Within r²SCAN, Ba3Al2Sn2 in Immm is found to have a plasma energy (a) of 2.6 eV, a plasma energy (b) of 2.1 eV and a plasma energy (c) of 0.66 eV.

Within r²SCAN, PdAsSe in P2_13 is found to have a plasma energy of 3.6 eV, a root mean square Fermi speed of 0.39 ×10⁶ m/s, a states of both spins at Fermi level of 0.64 per eV per atom, an electron phonon coupling lambda of 0.49, a transport electron phonon coupling of 0.49 and a phonon energy below which half of the transport coupling lies of 16 meV.

HfRh4Zn2In in P4/mmm was studied in r²SCAN, where its plasma energy equals 3.7 eV, its root mean square Fermi speed equals 0.65 ×10⁶ m/s, its states of both spins at Fermi level equals 0.18 per eV per atom, its electron phonon coupling lambda equals 0.09, its transport electron phonon coupling equals 0.09 and its phonon energy below which half of the transport coupling lies equals 16 meV.

EuCuGa3 in I4mm was studied in GGA-PBEsol, where its plasma energy (carriers by spin, each) equals 2.9 eV, its states at Fermi level (carriers by spin, each) equals 0.28 per eV per atom, its electron phonon coupling lambda (carriers by spin, each) equals 0.25 and its transport electron phonon coupling (carriers by spin, each) equals 0.28.

Mg3Pt2Au in P4/mmm was studied in PBEsol + SOC, where its plasma energy equals 6.2 eV, its root mean square Fermi speed equals 0.98 ×10⁶ m/s, its states of both spins at Fermi level equals 0.24 per eV per atom, its electron phonon coupling lambda equals 0.20, its transport electron phonon coupling equals 0.21 and its phonon energy below which half of the transport coupling lies equals 8.3 meV.

Ta4Nb4Ru in I4/mmm was studied in r²SCAN, where its plasma energy (a) equals 4.8 eV and its plasma energy (c) equals 7.1 eV.

Within r²SCAN, Zr4Zn2O in C2/m is found to have a plasma energy of 3.6 eV, a root mean square Fermi speed of 0.32 ×10⁶ m/s, a coupling weighted logarithmic mean phonon energy of 14 meV, a coupling weighted root mean square phonon energy of 18 meV, a lambda times mean square phonon energy of 280 meV² and a phonon energy below which half of lambda lies of 15 meV.

Within r²SCAN, W3Mo in Immm is found to have a plasma energy (a) of 7.5 eV, a plasma energy (b) of 7.5 eV and a plasma energy (c) of 7.6 eV.

Within r²SCAN, LaPtAgAl2 in P4/nmm is found to have a plasma energy of 4.5 eV, a root mean square Fermi speed of 0.52 ×10⁶ m/s, a coupling weighted logarithmic mean phonon energy of 10 meV, a coupling weighted root mean square phonon energy of 16 meV, a lambda times mean square phonon energy of 150 meV² and a phonon energy below which half of lambda lies of 9.9 meV.

Within r²SCAN, Ho3Pd4Ge4 in Immm is found to have a plasma energy of 3.1 eV, a root mean square Fermi speed of 0.33 ×10⁶ m/s, a coupling weighted logarithmic mean phonon energy of 13 meV, a coupling weighted root mean square phonon energy of 15 meV, a lambda times mean square phonon energy of 130 meV² and a phonon energy below which half of lambda lies of 12 meV.

Within r²SCAN, Sc2PtAuGe2 in P3m1 is found to have a plasma energy (a) of 4.0 eV and a plasma energy (c) of 3.4 eV.

Within r²SCAN, Ti2VSi6 in C222 is found to have a plasma energy of 4.2 eV, a root mean square Fermi speed of 0.54 ×10⁶ m/s, a states of both spins at Fermi level of 0.31 per eV per atom, an electron phonon coupling lambda of 0.25, a transport electron phonon coupling of 0.24 and a phonon energy below which half of the transport coupling lies of 33 meV.

MoPt2-type WPt2 was studied in r²SCAN, where its plasma energy equals 6.1 eV, its root mean square Fermi speed equals 0.62 ×10⁶ m/s, its coupling weighted logarithmic mean phonon energy equals 14 meV, its coupling weighted root mean square phonon energy equals 16 meV, its lambda times mean square phonon energy equals 120 meV² and its phonon energy below which half of lambda lies equals 15 meV.

CaCu5-type EuCu5 was studied in GGA-PBEsol, where its plasma energy (carriers by spin, majority) equals 2.9 eV, its states at Fermi level (carriers by spin, majority) equals 0.37 per eV per atom, its electron phonon coupling lambda (carriers by spin, majority) equals 0.16, its transport electron phonon coupling (carriers by spin, majority) equals 0.18, its plasma energy (carriers by spin, minority) equals 3.7 eV and its states at Fermi level (carriers by spin, minority) equals 0.25 per eV per atom.

Within PBEsol + SOC, Hf3Rh2In3 in P-62m is found to have a plasma energy of 3.5 eV, a root mean square Fermi speed of 0.46 ×10⁶ m/s, a coupling weighted logarithmic mean phonon energy of 12 meV, a coupling weighted root mean square phonon energy of 14 meV, a lambda times mean square phonon energy of 67 meV² and a phonon energy below which half of lambda lies of 12 meV.

Within r²SCAN, Y2RuPd in P4/mmm is found to have a plasma energy of 3.7 eV, a root mean square Fermi speed of 0.53 ×10⁶ m/s, a coupling weighted logarithmic mean phonon energy of 15 meV, a coupling weighted root mean square phonon energy of 18 meV, a lambda times mean square phonon energy of 46 meV² and a phonon energy below which half of lambda lies of 17 meV.

SmAuAl in Pnma was studied in r²SCAN, where its plasma energy equals 3.4 eV, its root mean square Fermi speed equals 0.40 ×10⁶ m/s, its states of both spins at Fermi level equals 0.59 per eV per atom, its electron phonon coupling lambda equals 0.52, its transport electron phonon coupling equals 0.55 and its phonon energy below which half of the transport coupling lies equals 10 meV.

Within GGA-PBEsol, Zr2Ni3P3 in Pnma is found to have a plasma energy of 2.3 eV, a root mean square Fermi speed of 0.23 ×10⁶ m/s, a states of both spins at Fermi level of 0.51 per eV per atom, an electron phonon coupling lambda of 0.35, a transport electron phonon coupling of 0.36 and a phonon energy below which half of the transport coupling lies of 20 meV.

Within r²SCAN, V3GeC in Cmcm is found to have a plasma energy (a) of 2.3 eV, a plasma energy (b) of 2.7 eV and a plasma energy (c) of 4.0 eV.

Within r²SCAN, LuAgSn in P-62m is found to have a plasma energy of 1.9 eV, a root mean square Fermi speed of 0.49 ×10⁶ m/s, a coupling weighted logarithmic mean phonon energy of 9.7 meV, a coupling weighted root mean square phonon energy of 12 meV, a lambda times mean square phonon energy of 18 meV² and a phonon energy below which half of lambda lies of 10 meV.

Within r²SCAN, B2 ScZn is found to have a plasma energy of 4.7 eV, a root mean square Fermi speed of 0.47 ×10⁶ m/s, a coupling weighted logarithmic mean phonon energy of 16 meV, a coupling weighted root mean square phonon energy of 20 meV, a lambda times mean square phonon energy of 130 meV² and a phonon energy below which half of lambda lies of 16 meV.

YRh4Ge6 in I-42m was studied in r²SCAN, where its plasma energy equals 3.0 eV, its root mean square Fermi speed equals 0.44 ×10⁶ m/s, its states of both spins at Fermi level equals 0.30 per eV per atom, its electron phonon coupling lambda equals 0.55, its transport electron phonon coupling equals 0.51 and its phonon energy below which half of the transport coupling lies equals 13 meV.

Zr6Bi2P in P-62m was studied in PBEsol + SOC, where its plasma energy equals 2.2 eV, its root mean square Fermi speed equals 0.22 ×10⁶ m/s, its coupling weighted logarithmic mean phonon energy equals 14 meV, its coupling weighted root mean square phonon energy equals 18 meV, its lambda times mean square phonon energy equals 200 meV² and its phonon energy below which half of lambda lies equals 16 meV.

niobium monoxide (NbO) in Pm-3m was studied in r²SCAN, where its plasma energy equals 5.4 eV, its root mean square Fermi speed equals 0.63 ×10⁶ m/s, its states of both spins at Fermi level equals 0.34 per eV per atom, its electron phonon coupling lambda equals 0.52, its transport electron phonon coupling equals 0.56 and its phonon energy below which half of the transport coupling lies equals 22 meV.

Within r²SCAN, YRu2Ge2 in I4/mmm is found to have a plasma energy of 4.3 eV, a root mean square Fermi speed of 0.56 ×10⁶ m/s, a coupling weighted logarithmic mean phonon energy of 16 meV, a coupling weighted root mean square phonon energy of 19 meV, a lambda times mean square phonon energy of 110 meV² and a phonon energy below which half of lambda lies of 14 meV.

Within PBEsol + SOC, ScAu3 in Pmmn is found to have a plasma energy of 4.2 eV, a root mean square Fermi speed of 0.55 ×10⁶ m/s, a coupling weighted logarithmic mean phonon energy of 10 meV, a coupling weighted root mean square phonon energy of 14 meV, a lambda times mean square phonon energy of 58 meV² and a phonon energy below which half of lambda lies of 9.4 meV.

Within r²SCAN, LaMgPd2P2 in P-3m1 is found to have a plasma energy of 3.8 eV, a root mean square Fermi speed of 0.52 ×10⁶ m/s, a coupling weighted logarithmic mean phonon energy of 8.2 meV, a coupling weighted root mean square phonon energy of 15 meV, a lambda times mean square phonon energy of 150 meV² and a phonon energy below which half of lambda lies of 7.2 meV.

NbNiAs in Pnma was studied in r²SCAN, where its plasma energy equals 2.1 eV, its root mean square Fermi speed equals 0.43 ×10⁶ m/s, its states of both spins at Fermi level equals 0.12 per eV per atom, its electron phonon coupling lambda equals 0.11, its transport electron phonon coupling equals 0.11 and its phonon energy below which half of the transport coupling lies equals 18 meV.

Pd2HfIn in Fm-3m was studied in r²SCAN, where its plasma energy equals 4.6 eV, its root mean square Fermi speed equals 0.51 ×10⁶ m/s, its coupling weighted logarithmic mean phonon energy equals 6.7 meV, its coupling weighted root mean square phonon energy equals 9.2 meV, its lambda times mean square phonon energy equals 72 meV² and its phonon energy below which half of lambda lies equals 7.3 meV.

In4Sb3Se in I-42m was studied in PBEsol + SOC, where its plasma energy equals 2.9 eV, its root mean square Fermi speed equals 0.66 ×10⁶ m/s, its states of both spins at Fermi level equals 0.26 per eV per atom, its electron phonon coupling lambda equals 0.38, its transport electron phonon coupling equals 0.38 and its phonon energy below which half of the transport coupling lies equals 4.9 meV.

tetradymite-type Hf2PTe2 was studied in PBEsol + SOC, where its plasma energy equals 3.8 eV, its root mean square Fermi speed equals 0.60 ×10⁶ m/s, its states of both spins at Fermi level equals 0.36 per eV per atom, its electron phonon coupling lambda equals 0.37, its transport electron phonon coupling equals 0.48 and its phonon energy below which half of the transport coupling lies equals 11 meV.

Within PBEsol + SOC, La2Au6Si3 in P-62m is found to have a plasma energy (a) of 2.6 eV and a plasma energy (c) of 3.9 eV.